Calculated properties

Nb4Os7Si6 (Im-3m) / DFT-PBE / mean atomic volume: 14.9 Å3/atom
KCrI3 (Pnma) / DFT (r2SCAN) / magnetic moment per atom: 0.80 μB/atom